When SrPd₄Au₈ (I4/mmm) is calculated with r2SCAN, the magnetization M is 0.00 μ_B/atom.
We ran r2SCAN on LaFeGe (P1̄) and found that its magnetization M is 0.00 μ_B/atom.
We ran r2SCAN+rVV10 on AgIn₅S₈ (F4̄3m) and found that its magnetization M is 0.00 μ_B/atom.
When calcium trisulfide (P4̄2₁m) is calculated with r2SCAN, the magnetization M is 0.00 μ_B/atom.
When Sc₂AsSe (I4₁/amd) is calculated with r2SCAN, the magnetization M is 0.00 μ_B/atom.
We ran r2SCAN on Bi₇Ga₁₆ReS₃₂ (I4) (remark: the magnetic order is undecided) and found that its magnetization M is 0.04 μ_B/atom.
When Sc2FeAl8 (P4/mmm) is calculated with r2SCAN, the magnetization M is 0.00 μ_B/atom.
When Rb₂SiS₃ (C2/m) is calculated with r2SCAN, the magnetization M is 0.00 μ_B/atom.